RPBE on r2SCAN geometries run on Al₃Sc (scandium trialuminide) [No. 221], ruthenium impurity atoms dissolved, rich limits from the elemental reference phases or the onset of spontaneous vacancy formation, neglecting secondary compound phases (remark: the same calculation in r2SCAN missed its lab check) finished: equilibrium activation energy for diffusion by the Al vacancy mechanism, relative to its most stable site (Al-rich limit) = 3.19 eV, Q (V_Al mechanism, equilibrium, Sc-rich, from the most stable site) = 2.61 eV
optB86b-vdW on r2SCAN geometries run on CuAl₂ (copper dialuminide) [No. 140], cobalt impurity atoms dissolved, rich limits from the elemental reference phases or the onset of spontaneous vacancy formation, neglecting secondary compound phases (remark: the same calculation in r2SCAN missed its lab check; this route is in doubt) finished: Q (V_Al mechanism, equilibrium, Cu-rich, from the most stable site) = 3.07 eV, equilibrium activation energy for diffusion by the Al vacancy mechanism, relative to its most stable site (Al-rich limit) = 4.03 eV
r²SCAN run on TiAl₃ (titanium trialuminide) [No. 139], lithium impurity atoms dissolved, rich limits from the elemental reference phases or the onset of spontaneous vacancy formation, neglecting secondary compound phases (remark: this method missed its lab check; this route is in doubt) finished: Q (V_Al mechanism, equilibrium, Ti-rich, from the most stable site) = 2.98 eV, equilibrium activation energy for diffusion by the Al vacancy mechanism, relative to its most stable site (Al-rich limit) = 4.84 eV
PBEsol on r2SCAN geometries run on NiAl (nickel monoaluminide) [No. 221], platinum impurity atoms dissolved, rich limits from the elemental reference phases or the onset of spontaneous vacancy formation, neglecting secondary compound phases (remark: the same calculation in r2SCAN missed its lab check; this route is in doubt) finished: Q (V_Al mechanism, equilibrium, Ni-rich, from the most stable site) = 2.84 eV, equilibrium activation energy for diffusion by the Al vacancy mechanism, relative to its most stable site (Al-rich limit) = 6.01 eV
PBEsol on r2SCAN geometries run on RuAl (ruthenium aluminide) [No. 221], tin impurity atoms dissolved, rich limits from the elemental reference phases or the onset of spontaneous vacancy formation, neglecting secondary compound phases (remark: the same calculation in r2SCAN missed its lab check; this route is in doubt) finished: Q (V_Al mechanism, equilibrium, Ru-rich, from the most stable site) = 5.58 eV, equilibrium activation energy for diffusion by the Al vacancy mechanism, relative to its most stable site (Al-rich limit) = 8.08 eV